{"formula": "Ir (fcc) sigma-3 (112)[1-10] symmetric tilt grain boundary containing B", "case": "one solute atom per 0.72 nm²", "xc": "PBEsol", "remark": "the same calculation in r2SCAN missed its lab check", "segregation energy from interstitial solution in bulk iridium to the energetically most favourable site (negative if bound) [eV]": -1.73}